Calculated properties

formula	space group	method	remark	formation energy [eV/atom]
ZrPt2Se6	C2/m	hybrid DFT (HSE06)	doubtful: it includes the strain energy of another functional's geometry	-0.80
Au$_5$Ge	R32	hybrid DFT (HSE06)	-	0.05